[r2SCAN] amorphous InGaZnO4 with a low mass density of 5.24 g cm⁻³, O atom (bonded to 3 In; 3.19 Å from the defect) at an O vacancy holding one H (charge +1; as H on metal; the missing O was bonded to 1 In, 1 Ga and 1 Zn; nearest metals Zn at 1.9 Å, In at 2.2 Å, Zn at 2.7 Å, Ga at 2.9 Å and In at 3.2 Å) (remark: not checked against measurements; a learned potential made the glass; without the cell's charged background, about 0.2 eV higher per unit of positive charge; with the core hole its sign may differ): initial-state O 1s binding energy relative to the average for oxygen in the defect-free film = -0.28 eV, defect-induced initial-state shift in the O 1s binding energy of the same atom = -0.09 eV
[r²SCAN+rVV10] Nb(110) with its terrace covered by 0.8 F per nm², etch step *NbF3 + *F → NbF4(g) (the Nb is an adatom, and takes F from the terrace), surface unit cell of 1.23 nm² (remark: not checked against measurements; a higher saddle may lie on the way; the open-shell product is less sure): highest overall barrier between any state and a later state, with the desorption step counted = 3.91 eV
[HSE06] polar orthorhombic (Pca21) Hf0.5Zr0.5O2 with Ca on 6.25% of the cation sites and W on 6.25% of the cation sites, zero external stress, random alloy modelled by one Hf14Zr14Ca2W2O64 SQS (remark: not checked against measurements): BH = 185 GPa, Hill shear modulus, GH = 101 GPa
[HISS] interstitial H in amorphous In-Ga-Zn oxide (In:Ga:Zn = 1:1:2), 162-atom sample no. 6, Fermi level at the conduction band minimum, against ½H2 (remark: a learned potential made the glass; not checked against measurements): formation energy of the most favorable site in the +1 charge state = -0.77 eV, lowest formation energy over sites at charge -1, considering only hydride configurations at -1 = 0.13 eV
[rev-vdW-DF2] the reaction Ru(acac)2(CO)2(g) + Al(CH3)3(g) → RuAl(s) + 1/2 CH3CHCHC(CH3)O(g) + 3 CH3CCH(g) + 3/2 HCHO(g) + 2 CO(g) + 2 H2O(g), acac: acetylacetonate (remark: this method missed its lab check, putting depositions too far uphill): ΔEel for the reaction = 8.53 eV, ΔrG at 200 °C, pi = 1 bar for every gas = 2.92 eV, ΔrG at 300 °C, pi = 1 bar for every gas = 1.86 eV, ΔrG at 400 °C, pi = 1 bar for every gas = 0.81 eV
[r²SCAN+rVV10//rev-vdW-DF2] reaction HMe-amd* → Me-amd* + H* on Sc/Si-terminated ScSi(010) (axes c < a < b), HMe-amd: N,N'-dimethylacetamidine, Me-amd: N,N'-dimethylacetamidinate (remark: not checked against measurements; the program warned about an electronic state): reaction energy at infinite separation of the adsorbed species = -1.36 eV
[DD-r²SCAN] rutile SnO2, complex of an O vacancy and a H interstitial (V_O–H_i), energetically preferred configuration in each charge state (remark: the pair may not be bound; not checked against measurements): relaxation volume ΔV_rel of the +3 charge state, Fermi energy at the valence band edge = 3.5 Å³, relaxation volume in charge state +3 with the Fermi level at the conduction band minimum = 29.3 Å³, strain derivative of the defect formation energy, dE_f/dε, for biaxial tension in the (001) plane, q = +3, EF at the VBM = 11 meV/%, lowest slope of formation energy vs. tensile strain among defect orientations, uniaxial stress along [100], charge +3, Fermi level at the valence band maximum = -24 meV/%, formation energy change per unit tensile strain under [100] uniaxial stress, highest value over orientations, q = +3, EF at the valence band maximum = 28 meV/%
[HSE06] N vacancy near the interface of Si3N4 on the polar faces of GaN, 6.0 Å into the GaN from interface 2, the N face, (000-1), of GaN against Si3N4, total charge +2, reaction: H in the N vacancy → the vacancy + H on a nearby anion (remark: one path at one site in one model; not checked against measurements): activation barrier in the forward direction = 2.29 eV
[r2SCAN] amorphous In-Ga-Zn oxide (In:Ga:Zn = 2:1:1), In atom (bonded to 5 O; 2.74 Å from the defect) at interstitial H (charge +1; as a hydroxyl; nearest metals In at 2.6 Å, Ga at 2.6 Å, In at 2.7 Å, Ga at 2.8 Å and In at 2.8 Å) (remark: such values missed their lab check, which had only other elements; a learned potential made the glass; the sign means little, as η is near 1): ¹¹⁵In NMR quadrupolar coupling parameter C_Q = -226 MHz, quadrupolar asymmetry parameter ηQ = 0.92
[rev-vdW-DF2] adsorbate-free Cu(111) surface, ordered monolayer of the phosphonic acid C12H27O3P (R-PO(OH)2 → RPO3H* + ½ H2, R = dodecyl), molecular coverage 5.21 nm⁻², 2 per periodic cell (remark: this kind of calculation missed its lab check): film thickness from the topmost atom of the uncoated substrate to the topmost atom of the monolayer, ignoring hydrogen = 16.5 angstrom
[HSE06 (partly with r²SCAN force constants) + T-matrix and Boltzmann transport] 4H-SiC [P6_3mc, hexagonal], Au substituting for C (Au_C), 4H, hex. C site, net charge +3, excl. free-carrier scattering, orientation avg. (remark: the same calculation in r2SCAN missed its lab check on dopants that give free carriers; the defect's scattering is probably a little low; from a small supercell, whose images affect the defect strongly): κ_lat(300 K) at a defect concentration of 1×10¹⁷ cm⁻³ = 459 W m-1 K-1, κ_lat(300 K) at a defect concentration of 1×10¹⁸ cm⁻³ = 430 W m-1 K-1, lattice thermal conductivity (LTC) with 1 × 10^19 defects/cm^3 at T = 300 K = 335 W m-1 K-1, lattice contribution to the thermal conductivity at 300 K with 1 × 10²⁰ defects per cm³ = 133 W m-1 K-1
[HSE06] low quartz (SiO2), complex of F substituting for O and F substituting for O (F_O–F_O), charge -1, spin 1/2, about C1 symmetry, nucleus: F with 1 Si at 1.65 Å, part of the defect, 1.65 Å from the atom with the most spin (remark: this charge is never the stable one; in a test radical the isotropic part was over 25% off the all-electron value): smallest-magnitude ¹⁹F HFC tensor principal component = -28.9 MHz, ¹⁹F hyperfine A-tensor eigenvalue with the second-largest absolute value = -39.1 MHz, ¹⁹F principal hyperfine coupling constant (largest in magnitude) = 84.8 MHz, core-polarisation correction to a_iso(¹⁹F) = -20.9 MHz